Simulation summary

## BaSrZr2O6 in Pmm2, +0.75% biaxial strain in the (001) plane
HSEsol results
calculated lowest direct bandgap: 4.976 eV

## Sc2YInO6 in R3, +0.5% biaxial strain in the (0001) plane
r2SCAN results
cell volume per atom: 13 Å^3/atom